First-principles data

According to PBEsol, monoclinic Sn2BiSbSe2S3 (Cm, no. 8) has a mixing enthalpy with respect to Cm Sn2BiSbSe5 and Cm Sn2BiSbS5 of 3.577 meV atom⁻¹.

At the SG4 level, Bi on the Ca site (Bi_Ca) in tetragonal ordered Sr0.5Ca0.5NbO3 (I-42m, no. 121) (sublattice concentration 1/4) shows a D(E) averaged from about 0.4 eV below to about 0.4 eV above E_F of 0.333 states/eV per atom.